crystal & space group & case & functional & result \\
\hline
Nb$_3$MoAl$_2$B$_2$ & #156 & - & PET-OMat-S (machine-learned potential) & bulk elastic modulus 156 GPa \\
La2NiCuGe2 & P-6m2 & +2% biaxial strain in the (0001) plane & BEEF-vdW & mean density of states in a window of roughly ±0.2 eV centred on E$_F$ 0.887 states/eV per atom \\